Calculated properties

crystal, system, theory, remark, calculated mean energy of the lowest minority-spin In p level in the gap (above the valence band edge) [eV], calculated bottom of the lowest minority-spin In p level in the gap (above the valence band edge) [eV], calculated top of the lowest minority-spin In p level in the gap (above the valence band edge) [eV], filling of the lowest minority-spin In p level in the gap [%], share on In of the lowest minority-spin In p level in the gap [%]
P63mc 4H-SiC with 2.08% In occupancy of the C sublattice (1.0×10²¹ cm⁻³), "periodic array of neutral dopants, site beside 4 Si (hexagonal), at the undoped r2SCAN lattice, site symmetry 3m, no spin-orbit coupling", TASK on r2SCAN geometries, "not checked against measurements; another form is close in energy, and other methods may prefer it", 1.41, 1.36, 1.44, 100, 31